First-principles data

## Ga3AsS3 [Cm, No. 8]
r²SCAN+rVV10 results
density: 4.21 g/cm³
energy above competing phases: 25 meV/atom
cohesive energy: 3.74 eV/atom

## CsNdTe2 [R-3m]
the study of doping limits (r²SCAN, against HSE06's band edges) results
p-type doping limit above the valence-band top: -0.43 eV
n-type doping limit below the conduction-band bottom: -0.89 eV

## ScZr2Pt2 [I4/mmm, No. 139]
r²SCAN results
density: 10.78 g/cm³
energy above competing phases: 86 meV/atom
cohesive energy: 6.34 eV/atom
states at Fermi level: 0.53 per eV per atom

## Ba3Sc4O9 [R-3, No. 148]
HSE06 results
theoretical band gap: 5.09 eV

## NiRu3Al4 [P4/mmm, No. 123]
r²SCAN results
magnetic moment: 0.00 μB/atom

## Sr2V3O9 [Cc]
r²SCAN+U results
volume: 13.2 Å³/atom

## PrNdF6 [Pmc21]
r²SCAN results
formation energy: -4.44 eV/atom

## Ge15As8Te4 [Pm-3n, No. 223]
r²SCAN+rVV10 results
bulk modulus: 72 GPa